First-principles data

pristine Co(0001), surface Co atom (bonded to 9 Co, and to Cl and Ge of the adsorbate; 0.1 Å above the adsorbate-free surface's top heavy atom; one of 2 alike) beside reacted GeCl4 (split into Ge (on Co) and 4 × Cl (on Co)), coverage 1.19 per nm²
functional: RPBE ΔSCF on r2SCAN+rVV10 geometries
remark: its lab check passed, but had no case like this; other products may be lower; about the mean of a spin-split line
Co 2p3/2 relative binding energy (substrate line set to zero): -0.19 eV

pristine Pt(111), Co atom (in C12H9Co2O6; bonded to 4 C; one of 2 alike) of reacted dicobalt hexacarbonyl tert-butylacetylene (split into C12H9Co2O6 (on Pt) and H (on Pt)), coverage 0.94 per nm²
functional: PBEsol ΔSCF on r2SCAN+rVV10 geometries
remark: not checked against measurements; other products may be lower; less sure for a transition metal in a compound
core-level Co 2p3/2 binding-energy shift (relative to Co bonded to 5 C and Co in gaseous CCTBA, after adding the adsorbate-free surface's work function): -1.87 eV